Computed values

formula	symmetry	system	method	work function [eV]	lab value
(001)-oriented Sn3Nb2 surface	Cmce	thickness t = 14.2 Å	hybrid DFT (HSE06)	4.28	-
(0001)-oriented Te surface	P3121	thickness t = 9.9 Å	PBEsol+D3(BJ)	4.62	Te (P3121): work function 4.7 eV (polycrystal, preferred literature value)
(100)-oriented TiSc4N4 surface	I4/m	thickness t = 10.4 Å	WC	2.16	-
(10-10)-oriented RuB surface	P63/mmc	thickness t = 12.3 Å	vdW-DF-C09	5.18	-